| crystal | system | theory | remark | result |
|---|---|---|---|---|
| silicon dangling bond back-bonded to three oxygen atoms near the interface of SiO<sub>2</sub> with Si<sub>0.75</sub>Ge<sub>0.25</sub>(001) coherently strained to Si | 3.6 Å into the amorphous SiO2 from interface 2, total charge 0, reaction: Si-H + H2S → Si-SH + H2 | HISS + transition-state theory with a kT/h prefactor | one path at one site in one model; the products have a lower arrangement; not checked against measurements | log10 k_−1 (k_−1 in s⁻¹, reverse step, ZPE-corrected) at 125 °C -14.1; log10 k_−1 (k_−1 in s⁻¹, reverse step, ZPE-corrected) at 400 °C -2.9 |
| amorphous Ga-Zn-O with Ga:Zn = 1:2 | O atom (bonded to 2 Ga and 1 Zn at 1.82 to 1.91 Å), sample 7, generated by quenching, no defect introduced | r2SCAN meta-GGA | such values missed their lab check; a learned potential made the glass | nuclear quadrupole coupling constant C_Q of ¹⁷O 5.27 MHz; η (EFG) 0.59 |